Q: What does DFT (PBE) give for tetragonal LuTiN₂(110) [P4/mmm, no. 123] (8.9 Å slab) (remark: doubtful: it includes the strain energy of another functional's geometry)?
A: The surface energy γ is 0.91 J m⁻².

Task: estimate the PET-OMat-S (machine-learned potential) result for a (001)-oriented surface of galena (PbS) [Fm-3m, no. 225] (11.8 Å slab).
Answer: surface energy γ 0.13 J m⁻²

Task: estimate the PBE+D3(BJ) result for monoclinic AgAl₃(100) [C2/m, no. 12] (4.8 Å slab) (remark: doubtful: it includes the strain energy of another functional's geometry).
Answer: surface energy γ 1.12 J m⁻²

Q: What does WC give for the (11-20) surface of YSi2 [P6/mmm] (6.1 Å film) (remark: doubtful: it includes the strain energy of another functional's geometry)?
A: The surface energy γ is 0.83 J m⁻².

Task: estimate the DFT (PBEsol) result for the (001) surface of MoSi2-type Au2Al [I4/mmm] (8.8 Å film).
Answer: surface energy γ 1.44 J m⁻²

Q: What does DFT (PBE) give for rhombohedral MgZnO₂(11-20) [R-3m, no. 166] (7.6 Å slab)?
A: The surface energy γ is 1.70 J m⁻².

Task: estimate the EAM (force field) result for B33 ZrNi(001) (10.2 Å slab).
Answer: surface energy γ 2.03 J m⁻²

Task: estimate the r2SCAN meta-GGA result for hexagonal ThHg₂(11-20) [P6₃/mmc, no. 194] (7.2 Å slab).
Answer: surface energy γ 1.15 J m⁻²

Q: What does DFT (PBEsol) give for the (110) surface of TiTaGe2Si2 [F222] (6.3 Å film)?
A: The surface energy γ is 1.98 J m⁻².

Task: estimate the DFT (PBE) result for trigonal Ga₂AlSb₃(11-20) [P3m1, no. 156] (4.3 Å slab) (remark: doubtful: it includes the strain energy of another functional's geometry).
Answer: surface energy γ 0.39 J m⁻²

Task: estimate the SevenNet-0 (machine-learned potential) result for rutile GeO₂(100) (9.0 Å slab).
Answer: surface energy γ 0.78 J m⁻²

Task: estimate the r2SCAN meta-GGA result for monoclinic Sr₂LaTaAs₄(100) [C2/m, no. 12] (21.4 Å slab) (remark: doubtful: it includes the strain energy of another functional's geometry).
Answer: surface energy γ 1.24 J m⁻²

Q: What does DFT (PBEsol) give for monoclinic SrCa₃O₄(010) [C2/m, no. 12] (5.2 Å slab)?
A: The surface energy γ is 1.61 J m⁻².

Task: estimate the PBE+D3(BJ) result for orthorhombic InGaAl₃As₅(100) [Imm2, no. 44] (8.1 Å slab) (remark: doubtful: it includes the strain energy of another functional's geometry).
Answer: surface energy γ 0.85 J m⁻²

Task: estimate the DFT (PBEsol) result for the (11-20) surface of rhombohedral Bi [R-3m] (18.1 Å film).
Answer: surface energy γ 0.52 J m⁻²
In experiments on Bi (phase not stated), the mean surface energy is 0.501 J/m² (509 to 518 K).

Task: estimate the PW91 result for hexagonal CdZnS₂(10-10) [P6₃mc, no. 186] (6.9 Å slab) (remark: doubtful: it includes the strain energy of another functional's geometry).
Answer: surface energy γ 0.47 J m⁻²

Q: What does PBE+D3 give for the (010) surface of Ga5As4Sb [Imm2] (10.2 Å film) (remark: doubtful: it includes the strain energy of another functional's geometry)?
A: The surface energy γ is 0.75 J m⁻².

Task: estimate the PET-OMat-S (machine-learned potential) result for tetragonal NaLiGaH₂(110) [I4mm, no. 107] (4.3 Å slab).
Answer: surface energy γ 0.32 J m⁻²

Q: What does DFT (PBE) give for the (010) surface of ZrTiNb2N4 [C2/m] (7.8 Å film)?
A: The surface energy γ is 2.49 J m⁻².

Q: What does DFT (PBE) give for the (110) surface of beta-Sn [I41/amd] (6.3 Å film)?
A: The surface energy γ is 0.57 J m⁻².
As measured, Sn (I41/amd) has a mean surface energy of 0.673 J/m² (at melting point, in vacuum, zero creep).

Q: What does RPBE give for chalcopyrite CuAlTe₂(110) (10.8 Å slab) (remark: doubtful: it includes the strain energy of another functional's geometry)?
A: The surface energy γ is 0.22 J m⁻².

Task: estimate the DFT (PBEsol) result for monoclinic HfTiSe₄(010) [Pc, no. 7] (6.5 Å slab).
Answer: surface energy γ 0.40 J m⁻²

Task: estimate the PET-OMAD-S (machine-learned potential) result for monoclinic Al₆As₃SbP₂(010) [Cm, no. 8] (18.1 Å slab).
Answer: surface energy γ 0.90 J m⁻²

Q: What does DFT (PBE) give for the (100) surface of Si5C [Imm2] (3.5 Å film) (remark: doubtful: it includes the strain energy of another functional's geometry)?
A: The surface energy γ is 0.97 J m⁻².